Al2IrO6 [P-31m] was studied in r²SCAN+rVV10, where its calculated band-gap energy equals 0.6 eV. Al2NiSc [Cmcm] was studied in r²SCAN, where its ΔH_f equals -0.7 eV per atom. Bi3O7Ru [C2221] was studied in r²SCAN, where its largest atomic magnetic moment equals 1.32 μB, its magnetic polarization J equals 0.00 T and its E(lowest non-FM order) − E(FM) equals -164 meV per magnetic atom. Ag3PtSbTe4 [P63/mmc] was studied in r²SCAN+rVV10, where its ΔH_f equals 0.0 eV per atom. Within r²SCAN, LiMnOs3 [C2/m] is found to have an average volume per atom of 15 Å3/atom. Within r²SCAN, mu-Co7Nb6 [R-3m] (remark: the magnetic order is undecided) is found to have a largest atomic magnetic moment of 1.90 μB, a magnetic polarization J of 0.00 T, a magnitude of the spin polarisation of the Fermi-level density of states of 0.00 % and an E(lowest non-FM order) − E(FM) of -4 meV per magnetic atom. CuO4V [P21/m] was studied in r²SCAN+U, where its ΔH_f equals -1.6 eV per atom. Cu2BeSiTe4 [I-42m] was studied in r²SCAN+rVV10, where its density equals 5.65 g/cm³, its decomposition energy (negative if stable) equals 33 meV atom⁻¹ and its atomization energy per atom equals 3.54 eV per atom. NiO2Sc [C2/m] was studied in HSE06, where its calculated band-gap energy equals 2.3 eV. TiSi3 [P21/c] was studied in r²SCAN, where its density equals 3.47 g/cm³, its decomposition energy (negative if stable) equals 73 meV atom⁻¹, its atomization energy per atom equals 5.01 eV per atom and its DOS at E_F equals 0.22 per eV per atom. Within r²SCAN, the (11-23) surface of NaMn3AlO8 [R-3m] is found to have a specific surface energy of 1.3 J m-2. Sc2Cr3Ge4 [Pnma] was studied in r²SCAN, where its density equals 6.01 g/cm³, its decomposition energy (negative if stable) equals -22 meV atom⁻¹, its atomization energy per atom equals 4.24 eV per atom and its DOS at E_F equals 0.41 per eV per atom. As measured, CoSO4 (Cmcm) has a Curie-Weiss temperature of -47 K (α). Within r²SCAN+U fit to orders, CoSO4 [Cmcm] is found to have a spin-wave bandwidth (total-energy mapping method) of 6 meV, a paramagnetic Curie temperature θ_p by total-energy mapping of magnetic orders of -31 K, a spin-wave velocity v_sw from exchange constants fitted to different magnetic orders of 2.9 km s⁻¹ and a mean-field Néel temperature T_N from energy mapping of 24 K. C5Co5GeLa6 [Pmmm] was studied in r²SCAN, where its density equals 6.59 g/cm³, its decomposition energy (negative if stable) equals 61 meV atom⁻¹, its atomization energy per atom equals 5.52 eV per atom and its DOS at E_F equals 0.35 per eV per atom. Mn3Pd [Immm] was studied in r²SCAN, where its average volume per atom equals 15 Å3/atom. Cl6Fr2InK [Fm-3m] was studied in HSEsol, where its ΔH_f equals -1.8 eV per atom.